Calculated properties

formula	symmetry	functional	remark	orientationally averaged electronic relative permittivity ε$_r$,∞	static refractive index n(0) averaged over directions
Cd$_2$InVO$_6$	C2/m	DFT (PBEsol)	doubtful	8.344	2.889